| crystal | symmetry | case | theory | remark | result |
|---|---|---|---|---|---|
| Pb₅Bi₂Te₈ | P3̄m1 | - | r2SCAN+rVV10 | - | atomic volume 34.4 Å3/atom |
| ScTi₂N₃ | Immm | isolated Pr solute atom | r2SCAN meta-GGA | - | ΔH_sol(Pr) 0.97 eV; ΔH_sol(Pr) at saturation 2.94 eV; change in crystal volume on incorporating a single praseodymium impurity 16.4 Å³ |
| In15RhTe8S16 | Cm | - | HSEsol | - | max. atomic moment 0.88 μB; net magnetization 0.02 T |
| Ag2MgSiS4 | Pc | - | HSE06 hybrid DFT | - | computed minimum vertical gap between the valence and conduction bands 3.25 eV |
| SrMg2O3 | Immm | interstitial Zn | the study of a defect (r2SCAN, against HSE06's band edges) | - | ΔEf of the defect at midgap under optimal growth conditions for its formation 4.02 eV; interstitial formation energy at mid-gap (elemental reference) 3.99 eV |
| Al15Ge16VO48 | P312 | - | HSE06 hybrid DFT | - | computed band gap 3.63 eV |
| Nb₈Mo₇SbO₃₂ | Fmm2 | - | HSE06 hybrid DFT | - | max. atomic moment 1.60 μB; net magnetization 0.06 T |
| Ti₉O₂N₄ | P3̄c1 | - | r2SCAN meta-GGA | - | ΔEf -1.85 eV per atom |
| Na₂VO₃ | Pnma | - | r2SCAN meta-GGA | - | crystallographic density Dx 3.31 g/cc; decomposition energy ΔEd (compound minus competing phases) 29 meV per atom; E_coh 4.89 eV per atom |
| Cd₂ZnTe₂Se | Cmc2₁ | - | HSE06+D3 | - | ΔEf -0.56 eV per atom |
| SiSe | Pnma | - | HSE06+D3 | - | ΔEf -0.06 eV per atom |
| Cd₂Sn₂SbAs₃ | C2 | - | HSE06 hybrid DFT | - | computed minimum vertical gap between the valence and conduction bands 0.18 eV; computed energy gap including spin-orbit interaction 0.05 eV |
| Na2C2O4 | P21/c | - | r2SCAN+rVV10 | - | magnetic moment per atom 0.00 Bohr magnetons per atom |
| ScGa₂ | Cmmm | - | r2SCAN+rVV10 | with most of the surface rearranged | elongation of the equilibrium morphology 1.03; flatness of the crystal's equilibrium form 1.16; fraction of the Wulff shape covered by the predominant {hkl} family 21 %; Wulff-shape surface energy Σγ_hkl A_hkl/ΣA_hkl 1.37 J m⁻²; formation energy at a particle size of 5 nm -0.404 eV per atom; sphericity of the Wulff shape 0.95 |
| Y₂CuAg | P4/mmm | - | r2SCAN meta-GGA | - | rigidity modulus 32 GPa; E 84 GPa |
| BaCuTe₂ | P4/nmm | - | r2SCAN+rVV10 | - | rigidity modulus 16 GPa; E 42 GPa |